Calculated properties

crystal & case & method & remark & result \\
\hline
O vacancy in amorphous In–Al–Zn–O with a cation ratio In:Al:Zn of 3:1:2 & average over sites & HISS & a learned potential made the glass; not checked against measurements & minimum single-hop barrier for vacancy migration, q = +2 0.67 eV \\
interstitial hydrogen in amorphous indium titanium oxide (In:Ti = 5:1) & average over sites & HSE06 (relaxed in HSE06) & a learned potential made the glass; not checked against measurements & lowest single-hop barrier for proton transfer to another O, charge +1 0.78 eV \\
interstitial H2 in a-In2O3 & mean over sites next to voids & HSE06 (relaxed in HSE06) & a learned potential made the glass; not checked against measurements & minimum activation energy for a single H2 diffusion jump in the 0 charge state 0.68 eV \\
V_OH defect (one H inside an O vacancy) in a-In-Ga-Zn-O with In:Ga:Zn = 3:2:1 & 3-site average, local environment 3 In + 1 Ga & HSE06 & a learned potential made the glass; not checked against measurements; in r2SCAN it would probably ionise first at some sites & lowest activation energy for one-step transfer of H from metal to oxygen forming OH, charge +1 1.22 eV \\
F_O in amorphous In-Ga oxide (In:Ga = 1:1) & average over sites & r2SCAN & a learned potential made the glass; not checked against measurements; a lower hop is often missed; one hop doesn't show how mobile it is & lowest energy barrier for one F jump between sites at charge state +1 1.23 eV \\
hydrogen interstitial (H_i) in a-Al-Sn-Zn-O with Al:Sn:Zn = 1:2:4 & average over sites & HISS & a learned potential made the glass; not checked against measurements; a larger cell would probably lower r2SCAN's barrier at some sites & lowest activation energy for one-step transfer of H from metal to oxygen forming OH, charge -1 1.13 eV \\
hydrogen interstitial (H_i) in a-In-Sn-Zn-O with In:Sn:Zn = 4:1:1 & mean over 6 sites with 3 In around the hydroxyl's O & HSE06 & a learned potential made the glass; not checked against measurements & lowest single-hop barrier for proton transfer to another O, charge +1 0.54 eV \\
interstitial H in amorphous In-Sb oxide (In:Sb = 5:1) & mean over sites & r2SCAN & a learned potential made the glass; not checked against measurements; in r2SCAN it would probably ionise first at some sites & lowest Em for one H jump from metal to metal, charge -1 0.55 eV \\